{"formula": "amorphous SiO₂ film surface with an areal OH density of 4.1/nm²", "case": "inhibitor layer of 1,2-ethanedithiol (bound by ethanedithiol → C2H5S2* + H*, opening a bond of the surface), supercell area of 1.45 nm²", "xc": "r2SCAN+rVV10", "remark": "this method missed its lab check on layers' densities and losses; one patch of a glass that a learned potential made; sensitive to the site; the slab has a lower form; this layer may not form", "areal density at saturation (limit: no sites left, or further molecules bound more than 1.3 eV less strongly than the first) [molecules per nm²]": 3.4}
{"formula": "substrate-free Hf₀.₅Zr₀.₅O₂ film 8 cation layers thick, cut parallel to the (1̄01) plane of the monoclinic P21/c crystal", "case": "alternate-plane Hf/Zr ordering, with in-plane lattice relaxation, areas of the bulk-truncated slab, bare surfaces", "xc": "HSE06 on r2SCAN+rVV10 geometries", "remark": "not checked against measurements", "E_surf (mean of both faces) [J m⁻²]": 1.4, "energy difference E − E_m (m: bulk monoclinic P21/c phase) [meV per cation]": 375.5, "size of the vacuum-level shift from one face to the other [eV]": 0.00}
{"formula": "gaseous Fe(CO)", "case": "name: carbonyliron", "xc": "ωB97M-V//ωB97X-D3(BJ)", "remark": "a ground state's spin is unsure; spin-contaminated; the neutral has a lower form", "energy of the optimised anion relative to the vertically formed anion [eV]": -0.06}
{"formula": "outward transport of hydrogen atoms at the RuAl (100) facet terminated by aluminum", "case": "7 H adatoms per cell (9.8 nm⁻²), the most weakly bound one resurfacing from its preferred site at most 2.15 Å deep to its preferred surface site while the rest remain adsorbed", "xc": "r2SCAN+rVV10 on rescaled rev-vdW-DF2 geometries", "remark": "not checked against measurements", "zero-point-exclusive overall barrier height [eV]": 0.22}
{"formula": "the gas-phase dissociative electron attachment e⁻ + CF3SH → CF3 + SH⁻", "case": "parent molecule: trifluoromethanethiol", "xc": "r2SCAN-D4//ωB97X-D3(BJ)", "remark": "not checked against measurements", "thermochemical onset at 0 K [eV]": 0.88}
{"formula": "gas-phase dissociative electron attachment e⁻ + YMe2 → YMe + CH3⁻", "xc": "PBE0-D3(BJ)//ωB97X-D3(BJ)", "remark": "not checked against measurements", "thermochemical onset at 0 K [eV]": 2.61}
{"formula": "pristine W(110)", "case": "O atom (in C5MoO5; bonded to C, and to W of the surface) of the adsorbed product of the step Mo(CO)6 → Mo(CO)5* + CO*, surface concentration Γ = 0.88 nm⁻²", "xc": "PBEsol ΔSCF on r2SCAN+rVV10 geometries", "remark": "not checked against measurements; the product may have lower forms", "O 1s XPS chemical shift (work function of the adsorbate-free surface added) from O bound to C in gas-phase molybdenum hexacarbonyl [eV]": -3.98}
{"formula": "otherwise H-covered Si(110)", "case": "band of the bend of SiH bonded to two Cl and Si (the higher in wavenumber of 2 such; one mode per cell) at the reacting site after the step SiHCl3(g) → SiHCl2* + Cl* (at two bonded surface atoms (bare Si and bare Si)), 1.3 nm² cell", "xc": "GGA-PBEsol", "remark": "the product may have lower forms", "vibrational frequency in the harmonic approximation [cm⁻¹]": 742}
{"formula": "NiSi (MnP-type), (011) twin boundary, Ti on Si site", "case": "solute swapped for a Si atom 2.0 Å from the plane of the boundary, one per 0.66 nm² of boundary area", "xc": "r²SCAN", "remark": "not checked against measurements", "impurity segregation energy with respect to a substitutional lattice site in bulk NiSi (negative if bound) [eV]": 0.25}
{"formula": "C2H6 adsorbed on Mo(321)", "xc": "detailed balance with unit sticking on rev-vdW-DF2", "remark": "this method missed its lab check on binding energies", "log₁₀ of the desorption rate coefficient in s⁻¹ at 200 °C": 11.0, "log₁₀ of the desorption rate coefficient in s⁻¹ at 300 °C": 11.6, "log₁₀ of the desorption rate coefficient in s⁻¹ at 400 °C": 11.9}
{"formula": "amorphous Sc2O3", "case": "one H2O molecule, at one cell's lowest site, centred 1.94 Å from the nearest atom of the undisturbed glass, closest contact H to O 1.26 Å", "xc": "rev-vdW-DF2 on r2SCAN+rVV10 geometries", "remark": "not checked against measurements; a learned potential made the glass; bonds of the glass change; for the intact gas, which may also react with the glass", "binding energy of the dissolved species in the host (free gas as zero, negative if bound) [eV]": 0.68}
{"formula": "wurtzite-structured GaN(0001) thin film with tungsten-terminated WN(0001) top and bottom electrodes shorted together", "case": "8 cation planes thick, NiAs-type WN strained to fit the film, single domain", "xc": "r2SCAN+rVV10", "remark": "this method missed its lab check; an interface reacted; carriers spilled into the film in r2SCAN+rVV10, so barriers and fields reflect a pinned band edge, not the interface; includes any change in the interface's bonding", "change in electron Schottky barrier height on polarization reversal (P away from minus toward the electrode) [eV]": -0.65, "change in electron Schottky barrier height on polarization reversal, scaled to a thick film (P away from minus toward the electrode) [eV]": -0.64, "screening length λ_eff [angstrom]": -0.021}
{"formula": "ZrO₂ in the tetragonal P42/nmc structure with Ca replacing 3.12% of the cations, charge-balanced by vacancies on 1.56% of the O sites", "case": "zero stress, one Zr₃₁CaO₆₃ special quasirandom structure (SQS)", "xc": "HSE06 on r2SCAN+rVV10 geometries", "remark": "not checked against measurements", "calculated E_g (counting any defect levels) [eV]": 5.5}
{"formula": "ScSi (scandium monosilicide)", "sg": "Cmcm, orthorhombic", "case": "point defect V_{Si}", "xc": "RPBE + dilute-defect thermodynamics with r2SCAN vibrations", "remark": "the same calculation in r2SCAN missed its lab check on diffusion in compounds", "log10 of the equilibrium defect site fraction (per lattice site) at 400 °C, on-stoichiometry": -13.8, "log10 of the equilibrium defect concentration per lattice site at 400 °C with 0.2 at.% excess Sc": -2.4, "log10 of the equilibrium defect concentration per lattice site at 400 °C with 0.2 at.% excess Si": -21.4}
{"formula": "H₂O on CO/Ru(0001) at a precoverage of 9.8 CO/nm²", "case": "A = 1.02 nm²", "xc": "rev-vdW-DF2", "remark": "this method missed its lab check on clean surfaces", "E_ad (negative = bound) [eV]": -1.08, "ΔE_ads relative to the clean surface (positive = weaker adsorption) [eV]": -0.47}
{"formula": "initially bare amorphous InGaZnO₄ slab with 3.4 O/nm² removed and 2 F added in place of each", "case": "cell area 1.16 nm²", "xc": "r2SCAN+rVV10", "remark": "a rebuilt layer, which a real surface needn't reach; from a provisional projection; one patch of a glass that a learned potential made", "initial mean ICOHP of intact Ga–O backbonds, surface Ga later bonded to 1 added F [eV]": -5.84, "bond-averaged ICOHP for intact back bonds from surface Ga with 1 added F to neighboring O, after modification [eV]": -6.33}